When C₁₂H₁₄N₄O₂ (P2₁/c) is calculated with r2SCAN+rVV10, the formation energy is -0.15 eV per atom.